Calculated properties

## TEAL on bare Cu(100), associative (non-dissociative) adsorption at 0.99 nm⁻²
rev-vdW-DF2 results
shortest Al(adsorbate)-Cu(surface) bond length: 2.50 angstrom

## Al(N(CH3)2)2Cl adsorbed on Al/Cu-terminated θ-CuAl2(101)
rev-vdW-DF2 results
shortest adsorbate-to-substrate Al–Cu bond distance: 2.39 angstrom
shortest Al-Al bond length at the adsorbate/surface interface: 2.84 angstrom
shortest adsorbate-to-substrate N–Al bond distance: 1.99 angstrom
r_max(Al–N), adsorbate-internal bonds: 2.00 angstrom
r_max(C–N), adsorbate-internal bonds: 1.49 angstrom
d(Al–Cl) in the adsorbate: 2.15 angstrom